## SnS [P63/mmc], at 1.5 GPa
DFT (PBEsol) results
density: 5.425 g/cm³
mean distance to the nearest neighbour: 2.864 Å
shortest distance from Sn to another atom: 2.864 Å
lab value: SnS (orthorhombic, Pnma) at ambient pressure: density 5.22 g/cm³ (298 K)

## TiTaO$_{4}$ [I-4m2, tetragonal]
r2SCAN meta-GGA results
density: 6.457 g/cm³
mean distance to the nearest neighbour: 1.992 Å
lattice constant a: 3.911 Å
lattice constant c: 9.846 Å
mean distance from the Ta site to its 6 nearest neighbours: 1.990 Å

## ZrHfSnTe6 [P3m1]
r²SCAN+rVV10 results
density: 6.702 g/cm³
mean distance to the nearest neighbour: 2.913 Å
lattice constant a: 4.027 Å
lattice constant c: 20.36 Å
mean distance from the Te site to its 3 nearest neighbours: 2.913 Å

## BaBe$_{2}$CdB$_{2}$O$_{6}$F$_{2}$ [P-3, trigonal]
HSE06 hybrid DFT results
density: 4.623 g/cm³
mean distance to the nearest neighbour: 1.609 Å
lattice constant a: 4.676 Å
lattice constant c: 8.030 Å
mean distance from the Cd site to its 6 nearest neighbours: 2.323 Å

## MnRh$_{2}$SeO$_{8}$ [P2/m, monoclinic]
r2SCAN meta-GGA results
density: 6.414 g/cm³
mean distance to the nearest neighbour: 1.911 Å
lattice constant a: 4.410 Å
lattice constant b: 6.020 Å
lattice constant c: 4.561 Å
β of the conventional cell: 90.28 °

## Cs$_{2}$Cd$_{2}$SbBi [P4mm, tetragonal]
r2SCAN meta-GGA results
density: 5.949 g/cm³
mean distance to the nearest neighbour: 3.290 Å
lattice constant a: 5.038 Å
lattice constant c: 9.034 Å
mean distance from the Sb site to its 4 nearest neighbours: 3.007 Å

## Cd$_{4}$STe$_{3}$ [P-43m, cubic]
r2SCAN meta-GGA results
density: 5.507 g/cm³
mean distance to the nearest neighbour: 2.685 Å
lattice constant a: 6.388 Å
mean distance from the Cd site to its 4 nearest neighbours: 2.769 Å

## Hg$_{2}$Cd$_{3}$Se$_{5}$ [R3m, rhombohedral]
r2SCAN meta-GGA results
density: 6.441 g/cm³
mean distance to the nearest neighbour: 2.665 Å
lattice constant a: 4.358 Å
lattice constant c: 53.29 Å
mean distance from the Cd site to its 4 nearest neighbours: 2.662 Å

## Sn2Re2Se5Te3 [P3m1]
rev-vdW-DF2 results
density: 7.677 g/cm³
mean distance to the nearest neighbour: 2.732 Å
lattice constant a: 3.633 Å
lattice constant c: 26.25 Å
mean distance from the Sn site to its 6 nearest neighbours: 2.879 Å

## KGaSiS4 [I-4]
r2SCAN meta-GGA results
density: 2.526 g/cm³
mean distance to the nearest neighbour: 2.292 Å
lattice constant a: 6.516 Å
lattice constant c: 8.212 Å
mean distance from the Si site to its 4 nearest neighbours: 2.133 Å

## TaP [P-6m2, hexagonal]
r2SCAN meta-GGA results
density: 11.13 g/cm³
mean distance to the nearest neighbour: 2.533 Å
lattice constant a: 3.319 Å
lattice constant c: 3.314 Å
shortest distance from Ta to another atom: 2.533 Å
lab value: TaP (I41md): density 11.143 g/cm³ (X-ray)

## ScNaS2O8 [C2/m]
r2SCAN meta-GGA results
density: 2.783 g/cm³
mean distance to the nearest neighbour: 1.590 Å
lattice constant a: 8.241 Å
lattice constant b: 5.306 Å
β of the conventional cell: 90.04 °
mean distance from the Na site to its 2 nearest neighbours: 2.364 Å